Computed values

bare Al(111), surface Al atom (bonded to 9 Al, and to O of the adsorbate; 0.1 Å above the adsorbate-free surface's top heavy atom; one of 3 alike) beside reacted N2O (split into N2 (with no bond to the surface) and O (on Al)), coverage 0.91 per nm² by r2SCAN+rVV10 (remark: other products may be lower) => d_min(Al–Al) 2.79 Å, length of the longest aluminum–aluminum bond 2.91 Å, Al–O(ads) bond length 1.84 Å